formula	symmetry	case	functional	remark	substitution energy E_sub [eV]
D022 NbPd₃	I4/mmm, tetragonal	substitutional Ca impurity at the Nb site (Ca_Nb), 1 in 9	r2SCAN+SOC	doubtful: it includes the strain energy of another functional's geometry	-0.30
PdSiTi	Pnma, orthorhombic	substitutional Pt impurity at the Pd site (Pt_Pd), 1 in 8	r²SCAN	-	-0.62
AlBa₂Zn₂	C2/m, monoclinic	substitutional Au impurity at the Zn site (Au_Zn) (9-fold site), 1 in 12	PET-OMAD-S (machine-learned potential)	-	-1.03
Cu₄Nb₄Si₄Ta	I4/m, tetragonal	substitutional Fe impurity at the Cu site (Fe_Cu), 1 in 8	PBEsol	-	0.31
AgIn₂Ni₃	P6̄m2, hexagonal	substitutional Si impurity at the In site (Si_In) (6-fold site), 1 in 12	r²SCAN	-	-0.29
Cu₂Sc₃Zn₃	P6̄2m, hexagonal	substitutional Ga impurity at the Zn site (Ga_Zn), 1 in 9	HSE06	-	-0.65
C₂CuRb	P4₂/mmc, tetragonal	substitutional B impurity at the C site (B_C), 1 in 16	r²SCAN	doubtful	2.32
B₂MoNb	Amm2, orthorhombic	substitutional Ta impurity at the Nb site (Ta_Nb), 1 in 7	rSCAN	doubtful: it includes the strain energy of another functional's geometry	-0.13
CaYNi2As2	P-3m1	La substituting for Ca, 1 in 4	PET-MAD-S 1.6 (machine-learned potential)	-	-0.84
BeS₂Zn	I4̄2d, tetragonal	substitutional Ga impurity at the Zn site (Ga_Zn), 1 in 8	LAK	doubtful: it includes the strain energy of another functional's geometry	2.17
Ca₂Rh₄SbSn₃	C222, orthorhombic	substitutional Ga impurity at the Sn site (Ga_Sn) (4-fold site), 1 in 9	BEEF-vdW	doubtful: it includes the strain energy of another functional's geometry	-0.34
quaternary Heusler CoCrFeGa	F4̄3m, cubic	substitutional Ni impurity at the Cr site (Ni_Cr), 1 in 8	r²SCAN	doubtful: the cells may be in different spin or electronic states, so their differences needn't come from the stated change	1.46
AuIn3SnSb	Pmm2	Ge substituting for Sn, 1 in 4	r²SCAN	-	0.18
Hf5Se9Te	P3m1	Br substituting for Se (site 1 of 9), 1 in 27	r²SCAN	doubtful: it includes the strain energy of another functional's geometry	0.13
Cd₅S₅SeZn	R3, rhombohedral	substitutional Te impurity at the S site (Te_S) (site 3 of 3), 1 in 10	PBEsol	-	0.82
As₂Te₃	P1̄, triclinic	substitutional Bi impurity at the As site (Bi_As) (3-fold site), 1 in 20	rVV10	-	-0.41
AlGa₃SeTe₅	Cm, monoclinic	substitutional S impurity at the Se site (S_Se), 1 in 5	r2SCAN+rVV10	doubtful: it includes the strain energy of another functional's geometry	-0.22
AlCo₂Si	Fm3̄m, cubic	substitutional As impurity at the Si site (As_Si), 1 in 8	optPBE-vdW	doubtful: it includes the strain energy of another functional's geometry	1.69
Hf3ZrN4	P-6m2	S substituting for N (next to 6 Hf), 1 in 16	r²SCAN	doubtful	2.73
HfSe3	P21/m	Pb substituting for Se (site 2 of 3), 1 in 24	r2SCAN-L	doubtful: it includes the strain energy of another functional's geometry	0.21
MgSnO2	Pmm2	Sb substituting for Sn (site 1 of 2), 1 in 6	r2SCAN+rVV10	doubtful	1.52
C₃PbSi₂	P3m1, trigonal	substitutional Ga impurity at the Si site (Ga_Si) (site 1 of 4), 1 in 12	PET-MAD-S 1.6 (machine-learned potential)	-	1.17
Sn2TiO4	P42/mbc	Au substituting for Sn, 1 in 8	MACE-MPA-0 (machine-learned potential)	-	2.30
Ti2ZnSn	I4/mmm	Zr substituting for Ti, 1 in 18	PET-OMat-S (machine-learned potential)	-	-0.06
In₂O₇Si₂	Fd3̄m, cubic	substitutional Te impurity at the In site (Te_In), 1 in 8	PBEsol	-	4.32
Br₆Cs₂IrLi	P3̄m1, trigonal	substitutional Se impurity at the Br site (Se_Br), 1 in 18	PET-OMat-S (machine-learned potential)	-	1.65
O₆PbSnSr₂	P2₁/c, monoclinic	substitutional Bi impurity at the Pb site (Bi_Pb), 1 in 4	r2SCAN+SOC	-	0.35
InN₆Sc₃Y₂	P4mm, tetragonal	substitutional Cd impurity at the In site (Cd_In), 1 in 4	r2SCAN+SOC	doubtful	1.30
Zr4NbAu3	P4/mmm	In substituting for Au (8-fold site), 1 in 12	PBEsol	-	0.48
CoZr₂	I4/mcm, tetragonal	substitutional Sc impurity at the Zr site (Sc_Zr), 1 in 16	r2SCAN+SOC	doubtful: it includes the strain energy of another functional's geometry	0.07
InNi₄Zr	F4̄3m, cubic	substitutional Au impurity at the Ni site (Au_Ni), 1 in 16	PBEsol	-	0.48
In2Ga2Al3As7	Cm	Sb substituting for As (site 3 of 4), 1 in 14	WC	doubtful: it includes the strain energy of another functional's geometry	0.67